Compound & Symmetry & Case & Theory & Ionization energy [eV] \\
\hline
Sr3Ti2O5F4 & I4/mmm & (001) surface, ending in F over Sr, from the bulk band edges & hybrid DFT (HSE06) & 6.4 \\
Mg1 Ni1 O2(0 0 1) & P4/mmm & NiO-terminated, with MgO beneath, from the bulk band edges & hybrid DFT (HSE06) & 6.2 \\
Rb2ZnI4 & P21/m & (001) surface, ending in Rb over I, from the bulk band edges & r2SCAN+rVV10 & 3.6 \\
As2 In1 O8 Sc1(1 1 0) & I$\bar{4}$m2 & terminated by 2 O, with ScAs beneath, from the bulk band edges & hybrid DFT (HSE06) & 9.6 \\
ordered BaZr$_{0.125}$Ti$_{0.875}$O$_{3}$(1 1 0) & I4mm & terminated by half a layer of O, with Ba$_{4}$ZrTi$_{3}$O$_{4}$ beneath, from the bulk band edges & hybrid DFT (HSE06) & 7.0 \\
Bi1 Ga1 S6 Y2(1 0 0) & P2$_{1}$/m & Bi-terminated, with half a layer of S and S beneath, from the bulk band edges & hybrid DFT (HSE06) & 4.5 \\
anti-Ruddlesden–Popper Ca$_{4}$As$_{2}$O(1 0 3) & - & terminated by half a layer of Ca, with As beneath, from the bulk band edges & hybrid DFT (HSE06) & 2.4 \\
luzonite-type InGa3P4 & P-43m & (110) surface, ending in InGaP2 over P, from the bulk band edges & DFT (r2SCAN) & 5.3 \\
TlSe-type thallium monosulfide(1 0 0) & - & S-terminated, with 2 Tl beneath, from the bulk band edges & r2SCAN+rVV10 & 5.6 \\
ordered Mg$_{0.5}$Cd$_{0.5}$Te$_{0.5}$Se$_{0.5}$(10$\bar{1}$4) & R3m & Mg-terminated, with Se beneath, from the bulk band edges & hybrid DFT (HSE06) & 5.5 \\
alpha-niobium dioxide(1 1 0) & - & O-terminated, with O and Nb beneath, from the bulk band edges & DFT (r2SCAN) & 5.2 \\
Cr1 Cu1 Hf1 S4(1 1 0) & Imma & terminated by half a layer of Cu, with S beneath, from the bulk band edges & hybrid DFT (HSE06) & 5.9 \\